Computed values

amorphous 1:2:1 indium-gallium-zinc oxide, O atom (bonded to 2 In and 1 Ga; 2.78 Å from the defect) at an O vacancy holding one H (charge +1; as H on metal; the missing O was bonded to 1 In, 2 Ga and 1 Zn; nearest metals Ga at 1.8 Å, In at 2.0 Å, Ga at 2.5 Å, Zn at 2.6 Å and Ga at 3.7 Å) | DFT (r2SCAN) (remark: such values missed their lab check; a learned potential made the glass) | quadrupole coupling C_Q of ¹⁷O 4.81 MHz | field-gradient asymmetry η 0.33
In-Zn-O in the amorphous phase (In:Zn at. ratio 1:3), O atom (bonded to 1 In and 3 Zn; 2.99 Å from the defect) at interstitial H (charge -1; as H on metal; nearest metals In at 2.0 Å, In at 2.1 Å, Zn at 2.4 Å, Zn at 2.6 Å and Zn at 2.7 Å) | DFT (r2SCAN) (remark: not checked against measurements; a learned potential made the glass; usually not the lowest form at this charge; without the cell's charged background, about 0.2 eV higher per unit of positive charge; with the core hole its sign may differ) | initial-state O 1s binding-energy shift (relative to its element's mean in the defect-free film) -0.21 eV | initial-state O 1s binding-energy shift (relative to the same atom without the defect) -0.19 eV
bare (0001) face of cobalt, reaction MoCl5 → MoCl4* + Cl* at a full inhibitor layer of aniline (bound by aniline → C6H6N* + ½ H2; 2.0 per nm²), less one molecule per cell,, surface cell area 1.47 nm² | r2SCAN+rVV10 (remark: not checked against measurements) | reaction energy (from the separated reactants to the adsorbed products) -5.22 eV
amorphous Ta2O5 surface of 4.7 OH/nm² carrying the O-MoO2Cl* product of the MoO2Cl2 step O-H* + MoO2Cl2 → O-MoO2Cl* + HCl, H2 adsorbed, surface cell area 1.27 nm² | transition-state theory on ωB97M-V//r2SCAN+rVV10 (remark: not checked against measurements; one patch of a glass that a learned potential made; the precursor's own reaction is doubtful; the reference surface relaxed to a lower form; the slab has a lower form) | log10 of the rate constant of molecular desorption in s⁻¹ (250 °C) 13.0 | log10 of the rate constant of molecular desorption in s⁻¹ (350 °C) 13.0 | log10 of the rate constant of molecular desorption in s⁻¹ (450 °C) 13.0
a-Si3N4 with an areal density of 4.3 per nm² for NH2 and 4.3 per nm² for NH, bis(2,4-dimethylpentadienyl)ruthenium adsorbed, surface cell area 1.16 nm² | transition-state theory on ωB97M-V//r2SCAN+rVV10 (remark: not checked against measurements; one patch of a glass that a learned potential made; the slab has a lower form) | Arrhenius activation energy of molecular desorption (250 °C) 0.91 eV | log10 of the rate constant of molecular desorption in s⁻¹ (150 °C) 6.9 | log10 of the rate constant of molecular desorption in s⁻¹ (250 °C) 9.0 | log10 of the rate constant of molecular desorption in s⁻¹ (350 °C) 10.3 | log10 of the rate constant of molecular desorption in s⁻¹ (450 °C) 11.3
TiSi2 (space group Fddd), V_Si–N complex, N coordination: 1 Si + 3 Ti | PBEsol on rescaled r2SCAN geometries (remark: not checked against measurements) | binding energy of interstitial N to the vacancy (positive if they attract, without zero-point energy) 1.26 eV | binding energy of interstitial N to the vacancy (positive if they attract, with zero-point energy from r2SCAN) 1.29 eV
wurtzite AlN (space group P63mc), Bi on Al's site, charge +2 | HSE06 (partly with r2SCAN force constants) + T-matrix (remark: not checked against measurements; the defect's scattering is probably a little low; a weak resonance can come from the cell's size; from a small supercell, whose images affect the defect strongly) | resonant phonon-scattering frequency 3.1 THz
gaseous MoCp2(OH)2⁻, quartet, rearranged, anion of: bis(cyclopentadienyl)dihydroxomolybdenum | PBE0-D3(BJ)//ωB97X-D3(BJ) (remark: a ground state's spin is unsure) | electronic energy of the doublet relative to the quartet 0.08 eV